* a-GaZnO (Ga:Zn = 1:5), Zn atom (neighbours O at 1.94, 1.95, 1.98 and 1.99 Å; nearest metal Ga at 3.03 Å; 4.55 Å from the defect) at an O vacancy (charge +1; the missing O was bonded to 1 Ga and 2 Zn; nearest metals Ga at 1.8 Å, Zn at 2.0 Å, Zn at 2.7 Å, Zn at 2.8 Å and Zn at 2.8 Å): DFT (r2SCAN) (remark: a learned potential made the glass; this form is never the stable one in HSE06) net s spin on the atom (in its PAW sphere) 0.002 electrons, net p spin on the atom (in its PAW sphere) 0.002 electrons, net d spin on the atom (in its PAW sphere) 0.002 electrons
* amorphous In-Ga-Zn oxide (In:Ga:Zn = 3:1:1), H atom (neighbours Zn at 1.82 Å (which has 3 O), Zn at 1.98 Å (4 O); nearest O at 2.49 and 2.70 Å) with the most spin in its sphere at an O vacancy holding two H (charge +1; as two H on metals; the missing O was bonded to 1 In and 3 Zn; nearest metals Zn at 2.0 Å, Zn at 2.1 Å, In at 2.2 Å, Zn at 2.8 Å and Zn at 3.3 Å): LAK on r²SCAN geometries (remark: a learned potential made the glass; the structure isn't a minimum in HSE06; this form is never the stable one in HSE06) net s spin on the atom (in its PAW sphere) 0.146 electrons
* a-GaZnO (Ga:Zn = 1:1), Ga atom (neighbours O at 1.81, 1.82, 1.85 and 1.91 Å; nearest metal Zn at 2.97 Å; 4.33 Å from the defect) at an O vacancy (charge +1; the missing O was bonded to 3 Ga; nearest metals Ga at 1.6 Å, Ga at 1.9 Å, Ga at 2.7 Å, Zn at 3.2 Å and Zn at 3.2 Å): LAK on r²SCAN geometries (remark: a learned potential made the glass; this form is never the stable one in HSE06) net s spin on the atom (in its PAW sphere) 0.001 electrons, net p spin on the atom (in its PAW sphere) 0.002 electrons, net d spin on the atom (in its PAW sphere) 0.002 electrons
* amorphous InGaZnO_x (In/Ga/Zn molar ratio 1/2/1), In atom (neighbours O at 2.08, 2.12, 2.12, 2.18 and 2.23 Å; nearest metal Ga at 2.92 Å; 4.0 Å from the defect) at an O vacancy (charge +1; the missing O was bonded to 1 In, 1 Ga and 1 Zn; nearest metals In at 1.9 Å, Zn at 2.0 Å, Ga at 2.6 Å, Ga at 3.7 Å and Ga at 3.9 Å): HSE06 on r²SCAN geometries (remark: a learned potential made the glass; this form is never the stable one in HSE06) net s spin on the atom (in its PAW sphere) 0.001 electrons, net p spin on the atom (in its PAW sphere) 0.000 electrons, net d spin on the atom (in its PAW sphere) 0.000 electrons
* amorphous InGaZnO_x (In/Ga/Zn molar ratio 3/1/2), In atom (neighbours O at 2.08, 2.11, 2.13, 2.21 and 2.22 Å; H at 2.08 Å; nearest metal Zn at 3.09 Å; 2.08 Å from the defect) at interstitial H (charge 0; as H on metal; nearest metals Zn at 1.9 Å, In at 2.1 Å, In at 2.4 Å, Zn at 2.8 Å and In at 3.3 Å): DFT (r2SCAN) (remark: a learned potential made the glass; the structure isn't a minimum in HSE06; this form is never the stable one in HSE06) net s spin on the atom (in its PAW sphere) -0.009 electrons, net p spin on the atom (in its PAW sphere) -0.006 electrons, net d spin on the atom (in its PAW sphere) 0.009 electrons
* a-InZnO (In:Zn = 2:1), In atom (neighbours O at 2.10, 2.11, 2.21, 2.25 and 2.35 Å; nearest metal Zn at 3.09 Å; 2.03 Å from the defect) at an O vacancy holding one H (charge 0; as H on metal; the missing O was bonded to 3 In; nearest metals In at 2.0 Å, In at 2.0 Å, In at 2.7 Å, In at 3.4 Å and In at 3.5 Å): LAK on r²SCAN geometries (remark: a learned potential made the glass; it may ionize in a larger cell; this form is never the stable one in HSE06) net s spin on the atom (in its PAW sphere) 0.023 electrons, net p spin on the atom (in its PAW sphere) 0.021 electrons, net d spin on the atom (in its PAW sphere) 0.007 electrons
* amorphous InGaZnO_x (In/Ga/Zn molar ratio 1/1/4), Zn atom (neighbours O at 1.92, 1.94 and 2.03 Å; nearest metal Zn at 2.84 Å; 1.9 Å from the defect) at an O vacancy (charge +1; the missing O was bonded to 4 Zn; nearest metals Zn at 1.9 Å, Zn at 2.1 Å, Zn at 2.3 Å, Zn at 3.1 Å and In at 3.5 Å): DFT (r2SCAN) (remark: a learned potential made the glass; this form is never the stable one in HSE06) net s spin on the atom (in its PAW sphere) 0.037 electrons, net p spin on the atom (in its PAW sphere) 0.037 electrons, net d spin on the atom (in its PAW sphere) 0.009 electrons
* amorphous InGaZnO_x (In/Ga/Zn molar ratio 2/2/1), Zn atom (neighbours O at 1.95, 1.95, 1.97 and 2.06 Å; H at 2.03 Å; nearest metal Zn at 2.92 Å; 2.03 Å from the defect) at interstitial H (charge 0; as H on metal; nearest metals Zn at 2.0 Å, Zn at 2.1 Å, Ga at 2.8 Å, Zn at 2.9 Å and Ga at 3.0 Å): HSE06 on r²SCAN geometries (remark: a learned potential made the glass; this form is never the stable one in HSE06) net s spin on the atom (in its PAW sphere) -0.008 electrons, net p spin on the atom (in its PAW sphere) -0.004 electrons, net d spin on the atom (in its PAW sphere) 0.023 electrons
* amorphous InGaZnO4 with a low mass density of 4.75 g cm⁻³, Ga atom (neighbours O at 1.82, 1.84, 1.97 and 2.02 Å; H at 1.95 Å; nearest metal Zn at 2.89 Å; 1.95 Å from the defect) at interstitial H (charge 0; as H on metal; nearest metals Zn at 1.7 Å, Ga at 2.0 Å, Zn at 3.3 Å, Zn at 3.7 Å and In at 3.7 Å): HSE06 on r²SCAN geometries (remark: a learned potential made the glass; the structure isn't a minimum in HSE06; this form is never the stable one in HSE06) net s spin on the atom (in its PAW sphere) -0.007 electrons, net p spin on the atom (in its PAW sphere) 0.000 electrons, net d spin on the atom (in its PAW sphere) 0.014 electrons
* amorphous InGaZnO_x (In/Ga/Zn molar ratio 2/1/2), O atom (neighbours Zn at 1.86 Å (which has 3 O), Ga at 1.94 Å (6 O), In at 2.14 Å (5 O); 3.13 Å from the defect) at an O vacancy (charge +1; the missing O was bonded to 1 In, 1 Ga and 1 Zn; nearest metals Ga at 1.7 Å, Zn at 2.0 Å, In at 2.1 Å, In at 3.3 Å and Zn at 3.4 Å): HSE06 on r²SCAN geometries (remark: a learned potential made the glass; the structure isn't a minimum in HSE06; this form is never the stable one in HSE06) net s spin on the atom (in its PAW sphere) 0.004 electrons, net p spin on the atom (in its PAW sphere) 0.058 electrons
* amorphous InGaZnO_x (In/Ga/Zn molar ratio 1/4/1), Zn atom (neighbours O at 1.88, 1.99, 2.10, 2.12 and 2.39 Å; H at 1.77 Å; nearest metal Ga at 2.70 Å; 1.77 Å from the defect) at an O vacancy holding two H (charge +1; as two H on metals; the missing O was bonded to 3 Ga and 1 Zn; nearest metals Ga at 1.8 Å, Ga at 2.0 Å, Ga at 2.4 Å, Zn at 2.5 Å and Ga at 3.5 Å): HSE06 on r²SCAN geometries (remark: a learned potential made the glass; the structure isn't a minimum in HSE06; this form is never the stable one in HSE06) net s spin on the atom (in its PAW sphere) -0.004 electrons, net p spin on the atom (in its PAW sphere) 0.024 electrons, net d spin on the atom (in its PAW sphere) 0.070 electrons
* amorphous InGaZnO_x (In/Ga/Zn molar ratio 1/1/2), H atom (neighbours Zn at 1.80 Å (which has 3 O), Zn at 1.83 Å (4 O); nearest O at 2.32 and 2.42 Å) with the most spin in its sphere at interstitial H (charge 0; as H on metal; nearest metals Zn at 1.8 Å, Zn at 1.8 Å, Ga at 2.5 Å, Zn at 2.9 Å and Zn at 3.0 Å): LAK on r²SCAN geometries (remark: a learned potential made the glass; the structure isn't a minimum in HSE06; this form is never the stable one in HSE06) net s spin on the atom (in its PAW sphere) 0.197 electrons
* a-InGaO (In:Ga = 1:5), In atom (neighbours O at 2.09, 2.10, 2.11, 2.18 and 2.24 Å; nearest metal Ga at 3.19 Å; 4.28 Å from the defect) at an O vacancy (charge +1; the missing O was bonded to 1 In and 3 Ga; nearest metals Ga at 1.9 Å, Ga at 2.2 Å, Ga at 2.3 Å, In at 2.5 Å and Ga at 3.4 Å): HSE06 on r²SCAN geometries (remark: a learned potential made the glass; this form is never the stable one in HSE06) net s spin on the atom (in its PAW sphere) 0.004 electrons, net p spin on the atom (in its PAW sphere) 0.002 electrons, net d spin on the atom (in its PAW sphere) 0.000 electrons
* amorphous InGaZnO_x (In/Ga/Zn molar ratio 2/1/1), Ga atom (neighbours O at 1.86, 1.87, 1.96 and 2.08 Å; H at 1.70 Å; nearest metal In at 3.08 Å; 1.7 Å from the defect) at an O vacancy holding two H (charge +1; as two H on metals; the missing O was bonded to 1 In, 1 Ga and 1 Zn; nearest metals Zn at 1.7 Å, Ga at 2.0 Å, In at 2.3 Å, Ga at 2.8 Å and Zn at 3.6 Å): HSE06 on r²SCAN geometries (remark: a learned potential made the glass; the structure isn't a minimum in HSE06; this form is never the stable one in HSE06) net s spin on the atom (in its PAW sphere) 0.012 electrons, net p spin on the atom (in its PAW sphere) 0.029 electrons, net d spin on the atom (in its PAW sphere) 0.014 electrons
* amorphous InGaZnO_x (In/Ga/Zn molar ratio 4/1/1), O atom (neighbours Ga at 1.95 Å (which has 4 O), Zn at 1.99 Å (4 O), In at 2.22 Å (4 O), In at 2.27 Å (6 O); 2.79 Å from the defect) at an O vacancy (charge +1; the missing O was bonded to 4 In; nearest metals In at 1.8 Å, In at 2.1 Å, In at 2.2 Å, In at 2.6 Å and In at 3.6 Å): HSE06 on r²SCAN geometries (remark: a learned potential made the glass; this form is never the stable one in HSE06) net s spin on the atom (in its PAW sphere) 0.007 electrons, net p spin on the atom (in its PAW sphere) 0.066 electrons
* amorphous InGaZnO_x (In/Ga/Zn molar ratio 1/3/2), Ga atom (neighbours O at 1.88, 1.92, 1.93 and 1.96 Å; nearest metal Ga at 2.87 Å; 1.7 Å from the defect) at an O vacancy (charge +1; the missing O was bonded to 2 Ga and 1 Zn; nearest metals Ga at 1.7 Å, Ga at 1.7 Å, Zn at 2.6 Å, Ga at 3.3 Å and Zn at 3.5 Å): LAK on r²SCAN geometries (remark: a learned potential made the glass; this form is never the stable one in HSE06) net s spin on the atom (in its PAW sphere) 0.015 electrons, net p spin on the atom (in its PAW sphere) 0.017 electrons, net d spin on the atom (in its PAW sphere) 0.011 electrons
* amorphous Ga-Zn oxide (Ga:Zn = 5:1), Ga atom (neighbours O at 1.82, 1.82, 1.86 and 1.93 Å; nearest metal Ga at 2.82 Å; 3.41 Å from the defect) at an O vacancy (charge +1; the missing O was bonded to 2 Ga and 2 Zn; nearest metals Ga at 2.0 Å, Ga at 2.1 Å, Zn at 2.5 Å, Zn at 2.7 Å and Ga at 3.1 Å): HSE06 on r²SCAN geometries (remark: a learned potential made the glass; this form is never the stable one in HSE06) net s spin on the atom (in its PAW sphere) 0.004 electrons, net p spin on the atom (in its PAW sphere) 0.003 electrons, net d spin on the atom (in its PAW sphere) 0.000 electrons
* amorphous Ga-Zn oxide (Ga:Zn = 1:2), Ga atom (neighbours O at 1.84, 1.84, 1.86 and 1.88 Å; nearest metal Zn at 2.75 Å; 4.42 Å from the defect) at an O vacancy (charge +1; the missing O was bonded to 4 Zn; nearest metals Zn at 1.7 Å, Zn at 2.1 Å, Zn at 2.1 Å, Zn at 2.6 Å and Zn at 3.2 Å): HSE06 on r²SCAN geometries (remark: a learned potential made the glass; this form is never the stable one in HSE06) net s spin on the atom (in its PAW sphere) 0.006 electrons, net p spin on the atom (in its PAW sphere) 0.006 electrons, net d spin on the atom (in its PAW sphere) 0.001 electrons
* a-InGaO (In:Ga = 2:1), In atom (neighbours O at 2.11, 2.19, 2.21, 2.23, 2.25, 2.28 and 2.51 Å; nearest metal Ga at 3.02 Å; 3.18 Å from the defect) at interstitial H (charge 0; as H on metal; nearest metals In at 2.1 Å, Ga at 2.7 Å, In at 2.8 Å, In at 3.2 Å and Ga at 3.2 Å): LAK on r²SCAN geometries (remark: a learned potential made the glass; the structure isn't a minimum in HSE06; this form is never the stable one in HSE06) net s spin on the atom (in its PAW sphere) -0.002 electrons, net p spin on the atom (in its PAW sphere) -0.002 electrons, net d spin on the atom (in its PAW sphere) 0.000 electrons
* amorphous In-Ga-Zn oxide (In:Ga:Zn = 5:1:6), In atom (neighbours O at 2.10, 2.13, 2.15 and 2.17 Å; nearest metal Zn at 3.01 Å; 2.05 Å from the defect) with the most spin in its sphere at an O vacancy (charge +1; the missing O was bonded to 1 In and 3 Zn; nearest metals Zn at 1.8 Å, In at 2.0 Å, Zn at 2.5 Å, Zn at 2.8 Å and Zn at 3.7 Å): HSE06 on r²SCAN geometries (remark: a learned potential made the glass; it may ionize in a larger cell; this form is never the stable one in HSE06) net s spin on the atom (in its PAW sphere) 0.104 electrons, net p spin on the atom (in its PAW sphere) 0.070 electrons, net d spin on the atom (in its PAW sphere) 0.013 electrons
* amorphous-phase Ga2O3, Ga atom (neighbours O at 1.87, 1.87, 1.93, 1.96 and 2.09 Å; nearest metal Ga at 2.96 Å; 4.58 Å from the defect) at an O vacancy holding one H (charge 0; as H on metal; the missing O was bonded to 3 Ga; nearest metals Ga at 1.8 Å, Ga at 2.0 Å, Ga at 2.2 Å, Ga at 3.2 Å and Ga at 3.3 Å): DFT (r2SCAN) (remark: a learned potential made the glass; this form is never the stable one in HSE06) net s spin on the atom (in its PAW sphere) 0.002 electrons, net p spin on the atom (in its PAW sphere) 0.000 electrons, net d spin on the atom (in its PAW sphere) 0.001 electrons
* a-InZnO (In:Zn = 1:5), Zn atom (neighbours O at 1.93, 1.96, 1.97 and 2.02 Å; nearest metal Zn at 2.97 Å; 2.41 Å from the defect) at interstitial H (charge 0; as H on metal; nearest metals Zn at 1.7 Å, Zn at 1.7 Å, Zn at 2.4 Å, Zn at 2.5 Å and Zn at 2.9 Å): HSE06 on r²SCAN geometries (remark: a learned potential made the glass; the structure isn't a minimum in HSE06; this form is never the stable one in HSE06) net s spin on the atom (in its PAW sphere) -0.003 electrons, net p spin on the atom (in its PAW sphere) -0.003 electrons, net d spin on the atom (in its PAW sphere) 0.006 electrons
* amorphous InGaZnO_x (In/Ga/Zn molar ratio 3/2/1), In atom (neighbours O at 2.09, 2.10, 2.13, 2.15, 2.42 and 2.51 Å; nearest metal Ga at 3.09 Å; 2.32 Å from the defect) at an O vacancy (charge +1; the missing O was bonded to 2 In and 2 Ga; nearest metals In at 2.1 Å, Ga at 2.3 Å, In at 2.3 Å, Ga at 2.4 Å and In at 3.0 Å): LAK on r²SCAN geometries (remark: a learned potential made the glass; it may ionize in a larger cell; this form is never the stable one in HSE06) net s spin on the atom (in its PAW sphere) 0.004 electrons, net p spin on the atom (in its PAW sphere) -0.001 electrons, net d spin on the atom (in its PAW sphere) 0.000 electrons
* amorphous InGaZnO_x (In/Ga/Zn molar ratio 2/3/1), O atom (neighbours Ga at 1.83 Å (which has 4 O), Ga at 1.84 Å (3 O), Zn at 1.96 Å (4 O); 2.39 Å from the defect) at an O vacancy (charge +1; the missing O was bonded to 2 In and 1 Ga; nearest metals Ga at 1.6 Å, In at 2.5 Å, In at 2.6 Å, Zn at 2.9 Å and Ga at 2.9 Å): HSE06 on r²SCAN geometries (remark: a learned potential made the glass; this form is never the stable one in HSE06) net s spin on the atom (in its PAW sphere) 0.010 electrons, net p spin on the atom (in its PAW sphere) 0.040 electrons
* a-InGaO (In:Ga = 3:1), In atom (neighbours O at 2.01, 2.07, 2.09 and 2.10 Å; nearest metal Ga at 3.23 Å; 4.42 Å from the defect) at an O vacancy (charge +1; the missing O was bonded to 3 In and 1 Ga; nearest metals Ga at 1.7 Å, In at 1.9 Å, In at 2.4 Å, In at 3.2 Å and Ga at 3.4 Å): DFT (r2SCAN) (remark: a learned potential made the glass; it may ionize in a larger cell; this form is never the stable one in HSE06) net s spin on the atom (in its PAW sphere) 0.006 electrons, net p spin on the atom (in its PAW sphere) 0.004 electrons, net d spin on the atom (in its PAW sphere) 0.001 electrons
* amorphous In-Ga-Zn oxide (In:Ga:Zn = 1:3:6), Zn atom (neighbours O at 1.90, 1.92 and 1.96 Å; H at 1.89 Å; nearest metal Ga at 2.95 Å; 1.89 Å from the defect) at an O vacancy holding one H (charge 0; as H on metal; the missing O was bonded to 2 In, 1 Ga and 1 Zn; nearest metals In at 1.9 Å, Zn at 2.0 Å, Ga at 2.6 Å, In at 2.6 Å and Zn at 3.0 Å): DFT (r2SCAN) (remark: a learned potential made the glass; this form is never the stable one in HSE06) net s spin on the atom (in its PAW sphere) 0.002 electrons, net p spin on the atom (in its PAW sphere) 0.003 electrons, net d spin on the atom (in its PAW sphere) 0.003 electrons
* a-GaZnO (Ga:Zn = 2:1), O atom (neighbours Ga at 1.84 Å (which has 3 O), Ga at 1.86 Å (4 O), Zn at 1.97 Å (4 O); 2.79 Å from the defect) at an O vacancy (charge +1; the missing O was bonded to 2 Ga and 1 Zn; nearest metals Ga at 1.6 Å, Zn at 2.0 Å, Ga at 2.5 Å, Zn at 2.9 Å and Ga at 3.1 Å): DFT (r2SCAN) (remark: a learned potential made the glass; this form is never the stable one in HSE06) net s spin on the atom (in its PAW sphere) 0.007 electrons, net p spin on the atom (in its PAW sphere) 0.042 electrons
* amorphous InGaZnO_x (In/Ga/Zn molar ratio 5/1/3), In atom (neighbours O at 2.13, 2.16, 2.16, 2.20, 2.24 and 2.25 Å; nearest metal Ga at 2.90 Å; 2.87 Å from the defect) at interstitial H (charge 0; as H on metal; nearest metals Zn at 1.7 Å, In at 2.7 Å, In at 2.9 Å, Zn at 2.9 Å and In at 3.5 Å): DFT (r2SCAN) (remark: a learned potential made the glass; the structure isn't a minimum in HSE06; this form is never the stable one in HSE06) net s spin on the atom (in its PAW sphere) -0.002 electrons, net p spin on the atom (in its PAW sphere) -0.002 electrons, net d spin on the atom (in its PAW sphere) 0.000 electrons